According to LDA, MnCoGe$_2$ [#12] has a total magnetic moment per atom of 0.12 Bohr magnetons per atom.
According to RPBE, the (001) surface of wolframite-type ScTaO4 [P2/c] (7.7 Å film) has a calculated smallest direct gap of 2.995 eV.
According to GFN1-xTB (tight binding), Al3InP4 [P-43m] has a modulus of rigidity (Hill average) of 30.55 GPa, a Hill Young's modulus E$_H$ of 80.04 GPa, an E$_{mix}$ (ref. InP and AlP, both F-43m) of -132.3 meV per atom, a Hill-averaged Poisson ratio of 0.310, a calculated Vickers hardness (empirical relation) of 4.613 GPa and a longitudinal acoustic velocity (polycrystalline average) of 6.154 km s⁻¹.
At the LDA level, a substitutional Si impurity at the As site in Ca$_4$BiAs [#107] (1 in 5) (remark: doubtful: it includes the strain energy of another functional's geometry) shows a substitution energy of 1.87 eV.
According to WC, a neutral B vacancy in w-boron nitride (under +1.5% of biaxial strain in the (0001) plane, 48-atom cell) has a total magnetization of the cell of 3 Bohr magnetons and a largest atomic spin magnetic moment of 0.534 Bohr magnetons.
At the HSE03 level, Mg$_4$Zn$_2$CdO$_7$ [#12] shows a calculated band gap of 3.02 eV.
At the LDA level, LaNi$_2$P$_2$ (1 0 0) [#139] (6.0 Å film) shows an E$_{surf}$ of 1.68 J/m².
At the PBE+D3(BJ) level, a sheet of VOClBr [Imm2] (2 layers) shows a density of states within about 0.2 eV of the Fermi energy of 0.346 states/eV per atom, a spin polarisation near the Fermi level of 99.96 % and a largest atomic spin magnetic moment of 1.075 Bohr magnetons.
According to PBEsol, PbCd$_4$S$_5$ (0 1 0) [#12] (5.8 Å film) has an E$_{surf}$ of 0.78 J/m².
At the HSE06 level, PbCdSeTe [R3m] shows a calculated band gap of 0.63 eV.
According to PBE+D4, B2 muriate of potash (1 1 0) (13.6 Å film) (remark: doubtful: it includes the strain energy of another functional's geometry) has an E$_{surf}$ of 0.25 J/m². Experimentally, KCl (Fm-3m) has a mean surface energy of 0.11 J/m² (298 K).
According to r2SCAN+D3(BJ), a substitutional Sb impurity at the Se site (site 1 of 3) in Hf$_2$SSe$_3$ [#6] (1 in 12) has a substitution energy of 3.09 eV.
At the PBE level, V$_4$Co$_2$Ni$_2$SiGe$_3$ [#42] shows a largest atomic spin magnetic moment of 0.553 Bohr magnetons and an E$_{mix}$ (ref. V$_2$CoNiSi$_2$ and V$_2$CoNiGe$_2$, both P-4m2) of -0.406 meV per atom.
According to PBE, RuCoNiCu (1 0 0) [#119] (7.1 Å film) has a density of states within about 0.2 eV of the Fermi energy of 1.599 states/eV per atom.
According to PET-OMat-S (machine-learned potential), CSi$_2$ (1 0 0) [#74] (7.7 Å film) has an E$_{surf}$ of 1.01 J/m².
At the r2SCAN level, gamma-CuTi-type ZrAg shows a density of states within about 0.2 eV of the Fermi energy of 0.526 states/eV per atom and an average band velocity magnitude at E$_F$ of 4.994 10⁵ m/s.
According to LAK, a sheet of BiSbSe3 has a calculated band gap of 1.10 eV.
According to SevenNet-l3i5 (machine-learned potential), PdNi2 [P-3m1] has a softest optical mode frequency at q = 0 (negative if unstable) of 83.70 cm⁻¹.
According to PBE, the (11-20) surface of LuHf2Zr [P-6m2] (8.1 Å film) has a density of states within about 0.2 eV of the Fermi energy of 1.120 states/eV per atom.
At the r2SCAN level, a substitutional Pb impurity at the In site in InAlAs$_2$ [#160] (under -1.2% of biaxial strain in the (0001) plane ({111} on the underlying cubic axes), 1 in 7) (remark: doubtful) shows a calculated width of the largest electronic gap close to E$_F$ of 0.413 eV.
At the PBEsol level, the (11-20) surface of WC-type VN [P-6m2] (8.2 Å film) (remark: doubtful: it includes the strain energy of another functional's geometry) shows an E$_{surf}$ of 3.59 J/m².
According to HSE06, Na$_6$PbO$_5$ (1 0 0) [#107] (11.7 Å film) has a calculated smallest direct gap of 0.872 eV.
At the CHGNet 0.3.0 (machine-learned potential) level, VTaMoNbO$_8$ [#35] shows a modulus of rigidity (Hill average) of 45.39 GPa, a Hill Young's modulus E$_H$ of 123.3 GPa, a highest Γ-point phonon frequency of the simulation cell of 698.0 cm⁻¹, an E$_{mix}$ (ref. VTa$_2$NbO$_8$ and VMo$_2$NbO$_8$, both Cmm2) of -28.25 meV per atom, a Hill-averaged Poisson ratio of 0.358 and a longitudinal acoustic velocity (polycrystalline average) of 5.713 km s⁻¹.
At the PBEsol level, Cd$_2$SSe (11-20) [#156] (4.2 Å film) shows an E$_{surf}$ of 0.30 J/m².
According to rSCAN, half-Heusler TaFeSb [F-43m] has a V/N of 17.2 A^3/atom.
According to PBE, the (010) surface of NbMo [Cmmm] (4.6 Å film) has an electron work function of 4.43 eV.
According to HSE06, a neutral In-on-Sc antisite (site 1 of 2) in Sc2In3Al3N8 [Cmm2] (32-atom cell) has a calculated width of the largest electronic gap close to E$_F$ of 2.499 eV and a calculated energy separation between the highest filled and lowest empty states of 2.499 eV.
According to PBE+D3(BJ), InAlO$_3$ [#8] has an electron effective mass m* of 0.26 m_0.
According to PET-OMat-S (machine-learned potential), Hf$_2$ZrTiN$_4$ (0 1 0) [#12] (7.9 Å film) has an E$_{surf}$ of 2.31 J/m².
At the PBE0 level, a substitutional N impurity at the O site (site 5 of 6) in SnSiO$_4$ [#3] (4.17% N) shows a calculated energy separation between the highest filled and lowest empty states of 3.513 eV, a total magnetization of the cell of 1 Bohr magnetons and a largest atomic spin magnetic moment of 0.600 Bohr magnetons.
At the PET-MAD-S 1.6+D3(BJ) (machine-learned potential) level, an isolated sheet of Ga$_3$TeSe$_2$ [#8] (1 layer) shows a cleavage energy of 0.28 J/m².
According to PET-OMat-S (machine-learned potential), Nb$_2$AsP [#44] (remark: without LO-TO splitting) has a top zone-centre optical mode of 358 cm⁻¹.